{"formula": "rhombohedral Ni3S2(10-11)/cubic ErSb(100) junction, lattice match 2", "xc": "r²SCAN+rVV10", "W_sep [J m-2]": 1.05, "shortest nearest-neighbor distance across the interface [Å]": 2.55, "contact potential difference Φ(Ni3S2) − Φ(ErSb) [eV]": 0.565}
{"formula": "fcc Al(100)/tetragonal Ca4As2O(001) junction", "xc": "r²SCAN+rVV10", "shortest nearest-neighbor distance across the interface [Å]": 2.68, "potential step due to the interface dipole [eV]": 1.56}
{"formula": "P63/mmc La(0001) on I4/mcm Ta2Si(112)", "xc": "r²SCAN+rVV10", "W_sep [J m-2]": 2.89, "shortest nearest-neighbor distance across the interface [Å]": 2.91, "contact potential difference Φ(La) − Φ(Ta2Si) [eV]": -0.765}
{"formula": "δ′-SrSiO3", "sg": "P21/c", "xc": "r²SCAN", "rigidity modulus [GPa]": 45, "Young modulus [GPa]": 115}
{"formula": "P63mc BeO(11-20) on F-43m ScPtSb(110)", "xc": "r²SCAN+rVV10 with HSE06 band edges", "band offset VBM(BeO) − VBM(ScPtSb) [eV]": -5.02, "band offset CBM(BeO) − CBM(ScPtSb) [eV]": 3.79}
{"formula": "Al(100)–monolayer GeSe interface", "xc": "r²SCAN+rVV10", "rigid work of separation [J m-2]": 0.688, "sheet-to-surface distance [Å]": 2.80, "work function Φ of the contact [eV]": 4.41, "vacuum-level shift ΔE_vac upon sheet adsorption [eV]": -0.0898}
{"formula": "2L-Nb2Te6I", "xc": "r²SCAN+rVV10", "remark": "this method failed a lab check: work of separation", "work of separation W_sep [J m-2]": 0.309}
{"formula": "P6/mmm La10Si8O3(10-10) on C2/c CaAl4O7(100)", "xc": "r²SCAN+rVV10 with HSE06 band edges", "remark": "this method failed a lab check: a barrier's change between two metals on one substrate", "n-type barrier height [eV]": 0.975, "p-type barrier height [eV]": 4.90}